Computed values

| formula | case | theory | remark | result |
|---|---|---|---|---|
| N(CH3)2(a) + H2O(a) → HN(CH3)2(a) + OH(a) on a Mo(321) surface | - | harmonic transition-state theory on r2SCAN+rVV10//rev-vdW-DF2 | the same calculation in rev-vdW-DF2 missed its lab check on barriers | lg(kf/s⁻¹) at 200 °C, site-normalised, unit coverages 7.2; lg(kf/s⁻¹) at 300 °C, site-normalised, unit coverages 8.1; lg(kf/s⁻¹) at 400 °C, site-normalised, unit coverages 8.6; log10 of the backward rate constant in site⁻¹ s⁻¹ at 300 °C and unit coverages 3.9 |
| the reaction acac* + N2H4* → Hacac* + NH2NH* on Ru(0001) | Hacac: acetylacetone (enol), acac: acetylacetonate | harmonic transition-state theory on r2SCAN+rVV10//rev-vdW-DF2 | the same calculation in rev-vdW-DF2 missed its lab check on barriers; close to its periodic image, so may depend on the cell's size; a lower minimum lies just before the saddle | lg(kf/s⁻¹) at 200 °C, site-normalised, unit coverages 11.1; lg(kf/s⁻¹) at 300 °C, site-normalised, unit coverages 11.3; lg(kf/s⁻¹) at 400 °C, site-normalised, unit coverages 11.4 |
| reaction Rh(C2H4)2(Cp)* → Rh(cyclo[CCHCHCHCH])(C2H4)2* + H* on Rh(111) precovered with 10.2 O per nm² | 1.57 nm² surface supercell | harmonic transition-state theory on rev-vdW-DF2 | this method missed its lab check on clean surfaces' barriers; includes a transfer of charge that depends on the cell, and is probably overstated; may be too fast, as any rise to the separated fragments isn't counted | log10 of the rate constant of the forward reaction in s⁻¹ at 200 °C 8.5; log10 of the rate constant of the forward reaction in s⁻¹ at 300 °C 9.2; log10 of the rate constant of the forward reaction in s⁻¹ at 400 °C 9.8 |
| cyclo[CH(O)CH2CH2CHCHCH2CH2CH]_ads → cyclo[CCH(O)CH2CH2CHCHCH2CH2]_ads + H_ads at the iridium (111) surface | - | harmonic transition-state theory on r2SCAN+rVV10//rev-vdW-DF2 | the same calculation in rev-vdW-DF2 missed its lab check on barriers | log10 of the rate constant of the forward reaction in s⁻¹ at 200 °C 12.1; log10 of the rate constant of the forward reaction in s⁻¹ at 300 °C 12.3; log10 of the rate constant of the forward reaction in s⁻¹ at 400 °C 12.5; log10 of the backward rate constant in site⁻¹ s⁻¹ at 300 °C and unit coverages 5.6 |